Simulation summary

According to RPBE//r²SCAN+rVV10, the etch step HCl(g) → Cl (on 2 La) + H (on 1 OH) (HCl splitting its H-Cl bond, starting over La and O) on hydroxylated hexagonal La2O3(0001), with 10.0 OH per nm² (cell area 1.20 nm²) (remark: not checked against measurements; other bonds change too; the surface has many forms, and lower ones may exist; the surface is metastable, as it has a lower form) has an energy of the same dissociation from the separated reactants to its lowest product found, which may be bonded otherwise than in the equation of -1.52 eV. According to optB88-vdW//rev-vdW-DF2, the reaction Zr(CH3)Cp2Cl* → ZrCp2Cl* + CH3* on Al-terminated D023-ZrAl3(110) (remark: this method puts whole depositions too far uphill) has a ΔrE for separately adsorbed species of -0.62 eV.